DFT-r2SCAN gives SrBiO2Br (space group Cmcm) an electron mass (along c) of 0.41 m_e, an electron mass (along a) of 0.50 m_e and an electron mass (along b) of 3.3 m_e.